When RuIr3Te8 (space group R-3, no. 148) is calculated with revTPSS, the calculated band gap is 0.00 eV.